- Ba2Sr2Zn, film, in (001) orientation,, roughly 13 angstroms thick, using the ordered phase's crystallographic axes, outermost strontium atoms replaced by lanthanum: PBEsol average DOS within approximately ±0.2 eV of the Fermi level 2.035 states/eV per atom
- ScZr3Cu4 (110) (space group #123), 6.8 Å thick film: r2SCAN average DOS within approximately ±0.2 eV of the Fermi level 1.085 states/eV per atom
- Sb5Se8 (001) (space group #216), 11.7 Å thick film: HSE06 average DOS within approximately ±0.2 eV of the Fermi level 0.280 states/eV per atom
- rhombohedral BiAlO3 (space group R3c), Au substituting for Al, 1 in 8: TASK theoretical largest energy gap near the Fermi level 1.945 eV, theoretical energy gap between occupied and unoccupied states 1.177 eV
- MgAg3ZnGa (space group P21/m), neutral Ga-on-Zn antisite, 36-atom cell, from the pure elements: HSE06 (remark: doubtful: it includes the strain energy of another functional's geometry) E_f 0.10 eV
- Ta3Mo3C4N2 (space group #3): OFR2 (remark: doubtful: it includes the strain energy of another functional's geometry) alloy formation enthalpy from the Pmm2 parent compounds TaMoN2 and TaMoC2 -110.7 meV atom⁻¹
- TlZnCl3 (001) (space group #12), 14.6 Å thick film: HSE12 (remark: doubtful: the cell may not be fully relaxed) theoretical direct band gap 5.620 eV
- Cs2N3Br (100) (space group #127), 6.3 Å thick film: r2SCAN surface energy γ 0.17 J/m²
- Hf2Ta3Nb2C7 (space group #107), B substituting for C (B_{C}) (site 6 of 7), dopant: B, 14.3%: rev-vdW-DF2 average DOS within approximately ±0.4 eV of the Fermi level 0.311 states/eV per atom
- Sr5Al5Sn (space group #187), Hg substituting for Al (Hg_{Al}) (3-fold site), 1 out of 20: r2SCAN (remark: doubtful) energy of substitution -0.40 eV
- Li4IrO4 (110) (space group #87), 10.1 Å thick film: PBEsol (remark: not the ground state; doubtful: two programs disagree under PBEsol) magnetization M 0.33 μ_B/atom
- Ga2Al2NP3 (space group Pm), Cd substituting for Al (site 1 of 4), 1 in 8: PBEsol energy of substitution 2.10 eV
- YCu2Zn3 (space group #191), Sc substituting for Y (Sc_{Y}), 1 out of 6: vdW-DF2 average DOS within approximately ±0.4 eV of the Fermi level 0.464 states/eV per atom
- half-Heusler YbPtSb: r2SCAN (remark: doubtful) average DOS within approximately ±0.2 eV of the Fermi level 5.894 states/eV per atom, average Fermi velocity 0.548 10⁵ m/s
- Hf3B2 (space group #127): HSE06 ΔE_f -0.44 eV per atom
- zinc germanium diphosphide (space group #5): optB86b-vdW theoretical E_gap 0.15 eV [observed: ZnGeP2 (chalcopyrite, I-42d): band gap = 2.2 eV (298 K)]
- Ag2TeI6 (space group #162), free-standing 2D crystal, 4 ML: PBEsol+D3(BJ) ionization energy 5.75 eV
- Hf2ZrTaFe8 (space group P3m1), Y substituting for Hf (next to 12 Fe, 3 Hf and 1 Ta), 16.7% Y: MVS average DOS within approximately ±0.4 eV of the Fermi level 0.544 states/eV per atom, spin polarization P close to the Fermi level 16.17 %, net μ_spin per cell 47.38 μB, largest local spin magnetic moment μ_spin 2.654 μB
- NbV2C2 (space group #166), neutral vacancy on the C sublattice (v_{C}), 35-atom host supercell: PBEsol+DMFT highest long-lived on-site d-electron moment in the paramagnetic (PM) phase 0.231 μB, maximum equal-time d-shell moment 1.817 μB
- Au5In8Sb2 (space group #8), neutral vacancy on the In sublattice (V_{In}) (site 3 of 8), 45-atom host supercell: rev-vdW-DF2 (remark: doubtful) average DOS within approximately ±0.4 eV of the Fermi level 0.355 states/eV per atom
- Rb3MnH5 (space group I4/mcm): r2SCAN (remark: not the ground state) theoretical largest energy gap near the Fermi level 2.602 eV, theoretical energy gap between occupied and unoccupied states 2.602 eV
- Pt5AgSi (space group #123), neutral vacancy on the Si sublattice (V_{Si}), 28-atom host supercell: LDA average DOS within approximately ±0.4 eV of the Fermi level 0.798 states/eV per atom
- NbAu2 (001) (space group #139), 6.0 Å thick film: PET-OMat-S (machine-learned potential) surface energy γ 0.96 J/m²
- Ti2GeN (space group R-3m): r2SCAN+SOC atomic volume 13.0 Å³ per atom